Simulation summary

surface reaction of acac ligands with adsorbed NH3 to adsorbed Hacac and NH2 on Co(0001), Hacac: acetylacetone (enol), acac: acetylacetonate; r²SCAN+rVV10//rev-vdW-DF2 (remark: the same calculation in rev-vdW-DF2 missed its lab check); activation energy relative to the separately adsorbed reactants 1.30 eV